DFT results

## Y₃HfPt₄PbBi₃ (P4̄3m), temperature: 300, doping: 20
scattering in proportion to the density of states in r2SCAN with spin-orbit coupling results
S (n-type, 10²⁰ cm⁻³, 300 K, τ ∝ 1/DOS): -41 μV K⁻¹
p-type Seebeck coefficient S (10²⁰ cm⁻³, 300 K, DOS-proportional scattering): 43 μV K⁻¹